Computed values

## amorphous Si3N4 with 4.3 NH2 and 4.3 NH per nm², (cyclopentadienyl)trimethoxohafnium adsorbed, 1.16 nm² cell, gas at 10 Pa
transition-state theory on ωB97M-V//r2SCAN+rVV10 results
remark: not checked against measurements; one patch of a glass that a learned potential made; the slab has a lower form
log10 θeq of the intact molecule at 250 °C, neglecting reactions: -5.7